Calculated properties

gaseous BH(OMe), name: hydrido(methoxo)boron by G0W0@ωB97X-D3(BJ)//ωB97X-D3(BJ) (remark: not checked against measurements) => binding energy of occupied level 7 (counted from the highest, with levels of like energy grouped) 16.5 eV, binding energy of occupied level 8 (counted from the highest, with levels of like energy grouped) 16.6 eV, binding energy of occupied level 9 (counted from the highest, with levels of like energy grouped) 18.4 eV, binding energy of occupied level 10 (counted from the highest, with levels of like energy grouped) 23.6 eV, binding energy of occupied level 11 (counted from the highest, with levels of like energy grouped) 32.5 eV
gaseous MoClI, name: chloroiodomolybdenum by G0W0@ωB97X-D3(BJ)//ωB97X-D3(BJ) (remark: not checked against measurements) => binding energy of occupied level 7 (counted from the highest, with levels of like energy grouped) 10.8 eV, binding energy of occupied level 8 (counted from the highest, with levels of like energy grouped) 10.9 eV, binding energy of occupied level 9 (counted from the highest, with levels of like energy grouped) 11.2 eV, binding energy of occupied level 10 (counted from the highest, with levels of like energy grouped) 11.8 eV, binding energy of occupied level 11 (counted from the highest, with levels of like energy grouped) 12.4 eV, binding energy of occupied level 12 (counted from the highest, with levels of like energy grouped) 12.9 eV
gaseous GeCp(OH), name: (cyclopentadienyl)(hydroxo)germanium by G0W0@ωB97X-D3(BJ)//ωB97X-D3(BJ) => binding energy of occupied level 7 (counted from the highest, with levels of like energy grouped) 13.6 eV, binding energy of occupied level 8 (counted from the highest, with levels of like energy grouped) 14.7 eV, binding energy of occupied level 9 (counted from the highest, with levels of like energy grouped) 17.3 eV, binding energy of occupied level 10 (counted from the highest, with levels of like energy grouped) 18.0 eV
gaseous TeH, name: tellurium monohydride by G0W0@ωB97X-D3(BJ)//ωB97X-D3(BJ) (remark: not checked against measurements) => binding energy of occupied level 7 (counted from the highest, with levels of like energy grouped) 20.7 eV